Simulation summary

We ran PBE on Sc2GaAl3N6 [No. 8] (ε_biax = +2% in the (100) plane) and found that its longest Al–X distance (X = first-shell neighbor) is 2.210 angstrom and its strain along the (100) plane normal is -0.715 %.
We ran PBEsol on In2AlN3 [No. 44] (uniaxial [001] strain of -2.4%) and found that its longest Al–X distance (X = first-shell neighbor) is 1.946 angstrom and its ⟨ε⊥⟩ is 0.940 %.
We ran PBE on ordered Ga0.75Al0.25P0.5As0.5 [No. 38] (uniaxial [010] strain of +1.2%) and found that its longest Al–X distance (X = first-shell neighbor) is 2.469 angstrom and its ⟨ε⊥⟩ is -0.268 %.
When Sb2TiAlO6 [No. 25] (at p = 5 GPa) is calculated with PBEsol, the longest Al–X distance (X = first-shell neighbor) is 1.901 angstrom and the relative volume change is -4.828 %.
When ordered Ga0.75Al0.25Sb0.5As0.5 [No. 25] (ε_biax = +1% in the (100) plane) is calculated with r²SCAN, the longest Al–X distance (X = first-shell neighbor) is 2.651 angstrom and the strain along the (100) plane normal is -0.528 %.
When ordered AlSb0.75As0.25 [No. 38] (ε_biax = +0.8% in the (001) plane) is calculated with PBE, the longest Al–X distance (X = first-shell neighbor) is 2.716 angstrom and the strain along the (001) plane normal is -0.754 %.
We ran PBE on ordered Ga0.5Al0.5As0.5Sb0.5 [No. 25] and found that its longest Al–X distance (X = first-shell neighbor) is 2.655 angstrom.
When Cu3Al5 [No. 6] (uniaxial [100] strain of -1%) is calculated with PBE, the longest Al–X distance (X = first-shell neighbor) is 2.963 angstrom and the ⟨ε⊥⟩ is 0.304 %.